DFT results

With optB88-vdW, we obtain for PbSnSi2Ge4 (I-4) (remark: doubtful: it includes the strain energy of another functional's geometry) an enthalpy of mixing ΔH_mix from the I-42m end members SnSi3Ge4 and SnPb3Ge4 of 12.52 meV/atom.